Calculated properties

YRu₂Hg₃ (space group No. 191) by PBEsol => lowest q = 0 optical phonon frequency ν_opt (minus sign if imaginary) -47.03 cm⁻¹
chalcopyrite zinc germanium phosphide (space group No. 122), under biaxial strain of -1.5% in the (110) plane, other dimensions fixed by GAM => computed energy band gap 1.60 eV [observed: unstrained ZnGeP2 (chalcopyrite, I-42d): band gap = 2.2 eV (298 K)]
CuTi₄Al₅ (space group No. 123) by r2SCAN => lattice parameter along the a axis 2.831 angstrom, c-axis length 19.24 angstrom, mass density 4.197 g cm⁻³, mean nearest-neighbour distance 2.745 angstrom, shortest Al–neighbor distance in the first coordination shell 2.566 angstrom, d_max from Al to its first coordination shell 2.850 angstrom
Al8Sb7As (space group Fmm2) by r2SCAN (remark: doubtful) => CBM effective mass 0.29 m_e
VPt₂SSe₅ (space group No. 156), moments aligned ferromagnetically by rVV10 => ΔEf -0.44 eV/atom
tin monoxide (space group No. 31), (100)-plane biaxial strain: -0.5% by r2SCAN+D3(BJ) => lattice parameter along the a axis 3.309 angstrom, mass density 5.879 g cm⁻³, mean nearest-neighbour distance 2.121 angstrom, shortest O–neighbor distance in the first coordination shell 2.121 angstrom, d_max from O to its first coordination shell 2.132 angstrom [observed: unstrained SnO (P4/nmm): density = 6.45 g/cm³ (given as specific gravity)]
Ca₂NiO₄ (space group No. 227), constrained to the Sr₂NiO₄ lattice by HSE06 => net spin moment 0.57 Bohr magnetons per atom
SrCaWO₅ (space group No. 1) by HSE06 => computed minimum vertical band gap 5.266 eV
Ru2As3P (space group Pm), +2.4% biaxial strain in the (001) plane by HSE06 => computed energy band gap 0.76 eV
NiNa₂Mn₂O₆ (space group No. 146), constrained to the NiAg₂Mn₂O₆ lattice by TM => largest on-site spin moment 2.730 Bohr magnetons
HfZr7C4P (space group R3m) by PBEsol => ΔEf -0.85 eV/atom
CaCoNiSi2 (space group I-4m2) by LDA => elastic tensor component C33 200.7 GPa, elastic tensor component C44 89.75 GPa, isotropic Poisson ratio (VRH) 0.279, polycrystalline longitudinal sound velocity 6.554 km s⁻¹, transverse wave speed cT in a polycrystalline solid 3.630 km s⁻¹, Debye temperature from elastic constants 497.1 K
Al₄GaN₅ (space group No. 119) by PET-OMAD-S+D3(BJ) (machine-learned potential) => ΔEf -1.36 eV/atom
LaNiO₃ (space group No. 74), (001)-plane biaxial strain: -1.5% by PBEsol => D(E) averaged from about 0.2 eV below to about 0.2 eV above EF 0.339 states/eV per atom, strain energy Es 4.575 meV/atom, avg. in-plane stress (+ = tension) -4.476 GPa
chlorine (space group No. 64) by G0W0+BSE => binding energy of the lowest zero-momentum exciton 2.283 eV, lowest optically allowed excitonic transition energy 5.399 eV, BSE refractive index at 589 nm 1.837
Ir₇RhNi₂ (space group No. 156), ε_[0001] = +3%, uniaxial by mBEEF (remark: doubtful: the average over energy may be far from the value at the Fermi level itself, and can even change the other way) => D(E) averaged from about 0.2 eV below to about 0.2 eV above EF 1.375 states/eV per atom